{"compound": "Cu₂ZnHfTe₄", "space_group": "I4̄, tetragonal", "method": "DD-RSH-CAM with spin-orbit coupling", "theoretical band gap [eV]": 1.62}